Computed values

According to PBEsol on r2SCAN+rVV10 geometries, Pb replacing Ba at the 180° (100) DW in tetragonal-phase BaTiO3 (a and b fixed to the SrTiO3 lattice, q = 0, defect site (0, 0, 0) in the paraelectric reference cell, 65 Å² of wall per defect, wall kept planar as it moves) (remark: not checked against measurements; the defect partly reverses its neighbours) has a barrier to the wall stepping through the defect in the more favorable direction of 0.281 eV, an energy barrier for the domain wall to step through the defect in the harder direction of 0.398 eV, a ΔE_barrier for the DW to pass the defect, overall, easier direction of 0.398 eV and a maximum cumulative energy rise as the domain wall passes the defect, harder direction of 0.399 eV.
According to PBEsol on r2SCAN+rVV10 geometries, Si on the Hf sublattice at the 180° domain boundary on (010) in polar orthorhombic HfO2 (Pca2_1, No. 29) (with the tetragonal pattern reversed and the polar layers in register, which is locally Pbca, at -2% biaxial strain across the polar axis, charge 0, defect at (0, 0, 0) of the non-polar parent's cell, one defect per 52 Å² of wall, wall moving with oxygen crossing the cation plane) (remark: not checked against measurements; a lower path may be missing) has a barrier to the wall stepping through the defect in the more favorable direction of 0.355 eV, an energy barrier for the domain wall to step through the defect in the harder direction of 0.691 eV, a ΔE_barrier for the DW to pass the defect, overall, easier direction of 1.019 eV and a maximum cumulative energy rise as the domain wall passes the defect, harder direction of 1.035 eV.
At the HSE06 on r2SCAN+rVV10 geometries level, Mg on the Hf sublattice at the 180° domain boundary on (010) in polar orthorhombic HfO2 (Pca2_1, No. 29) (defect of charge -2 at (0, 0, 0) in paraelectric parent coordinates, one per 53 Å² of wall, tetragonal pattern unreversed, polar layers unshifted, oxygen staying within its cation tetrahedron as the wall advances) (remark: not checked against measurements; uncorrected for its images' field, which can attract the wall) shows a barrier to the wall stepping through the defect in the more favorable direction of 0.128 eV, an energy barrier for the domain wall to step through the defect in the harder direction of 0.331 eV, a ΔE_barrier for the DW to pass the defect, overall, easier direction of 0.412 eV and a maximum cumulative energy rise as the domain wall passes the defect, harder direction of 0.429 eV.